Computed values

Calculations on Hf6C2N3 (P-31m) with r2SCAN (remark: metallic, and in good metals electrons carry most of the heat) yield a bulk over shear modulus of 1.55, a longitudinal sound speed of 5.65 km/s, a transverse sound speed of 3.33 km/s, a mean sound speed of 3.69 km/s, a Debye temperature of 467 K and a minimum lattice thermal conductivity of 1.2 W/(m K).
With r2SCAN, we obtain for Sc4NiRh3 (P4/mmm) a width of hyperbolic range of 0.00 eV and a mean interband ε2 from 800 to 2500 nm of 35.
With r2SCAN, we obtain for BaEu2Si3O10 (P2_1/m) an other spins edge below the valence band top of 0.47 eV and an other spins edge above the conduction band bottom of 3.77 eV.
With r²SCAN+rVV10, we obtain for Ba6AsS3Cl2 (C2/m) an energy of formation of -2.30 eV/atom.